We ran hybrid DFT (HSE06) on Sr2CuF6 (space group Cmce) (+0.5% uniaxial strain along [100]) and found that its calculated bandgap energy is 5.52 eV. When AgH4C2N3Se2 (space group P21/c) (on the lattice of AgH4C2N3S2) is calculated with r2SCAN+D3(BJ), the reciprocal of the direction-averaged inverse hole effective mass is 1.050 mₑ. We ran DFT (LDA) on AmP (americium monophosphide) (space group R-3m) (remark: not the ground state) and found that its total magnetic moment per atom is 0.00 μB per atom. When Ag2CdGeSSe3 (space group Cm) is calculated with hybrid DFT (HSE06), the calculated direct band gap is 1.060 eV. When TaW2Ge (space group Ama2) is calculated with AM05, the density of states within about 0.2 eV of the Fermi energy is 0.420 states/eV per atom. We ran N12 on Li2TeCl6 (space group P-31m) (+3% uniaxial strain along [1-100]) and found that its calculated bandgap energy is 2.87 eV. We ran SOGGA on Ga2Al6N6AsP (space group Cm) (+3% uniaxial strain along [100]) and found that its strain energy per atom is 8.502 meV/atom and its uniaxial stress (+ tensile, − compressive) is 7.164 GPa. When L12 CrPt3 is calculated with HSE12s, the density of states within about 0.2 eV of the Fermi energy is 1.021 states/eV per atom, the spin polarization near EF is 41.38 %, the G_Hill is 51.87 GPa, the VRH Young's modulus is 142.0 GPa, the single-crystal elastic constant C11 is 185.7 GPa and the single-crystal elastic constant C12 is 178.4 GPa.